r2SCAN gives K2NiF4-type Ba2SnO4 (+1% strain applied along the [110] axis) a calculated Eg of 3.4 eV.
AK13 predicts that ZnAc2O4 (space group I4/mmm, no. 139) ((001) biaxial strain, ε = +0.5%) has a calculated Eg of 2.3 eV.
HSE06 gives Rb2MnFeC6N6 (space group Fm-3m, no. 225) (+0.5% strain applied along the [111] axis) (remark: doubtful) a calculated Eg of 2.4 eV.
sX-LDA predicts that ZnCd4S4Se (space group P1) (-1% uniaxial strain along [010]) has a calculated Eg of 1.7 eV.
LDA (VWN) predicts that Mn2CuIn (space group F-43m, no. 216) has a calculated Eg of 0.0 eV.
MGGAC predicts that Sn5STe4 (space group R3m, no. 160) ((11-20) plane strained biaxially by +3%, remaining dimensions unchanged) has a calculated Eg of 0.2 eV.
MS0 predicts that In2Al3As3Sb2 (space group Imm2, no. 44) ((001) plane strained biaxially by +1.5%, remaining dimensions unchanged) has a calculated Eg of 0.7 eV.
N12 predicts that Cs4RbKBi2 (space group P-62m) has a calculated Eg of 0.0 eV.
HSE06 predicts that Cs2YScSe4 (space group P-3m1, no. 164) ((11-20) biaxial strain, ε = +1.2%) has a calculated Eg of 2.5 eV.
HSE06 gives IrBiTe (space group Pmn21) a calculated Eg of 0.0 eV.
HSE12 predicts that Hg3PI3 (space group Pm) has a calculated Eg of 1.8 eV.
HSE06 predicts that Ca2MgCo2 (space group Immm, no. 71) (using the Ca2MgRh2 cell parameters) has a calculated Eg of 0.0 eV.
SCAN0 gives OsAsSe (space group P21/c, no. 14) a calculated Eg of 2.5 eV.
PBEsol predicts that ThCuPO (space group P4/nmm, no. 129) ((110) biaxial strain, ε = +2%) has a calculated Eg of 0.0 eV.
mBJ gives MgCN2 (space group R-3m, no. 166) ((11-20) biaxial strain, ε = -1.5%) a calculated Eg of 5.2 eV.
r2SCAN-L predicts that ZrB12 (space group Fm-3m, no. 225) has a calculated Eg of 0.0 eV. As measured, it has a band gap of 0 eV (a metal, no gap).